DFT results

Calculations on Cu3AgSi2Se6 in P1 with r2SCAN yield an energy of mixing from Cu2SiSe3 and Ag2SiSe3 in the Cm structure of 8.438 meV/atom.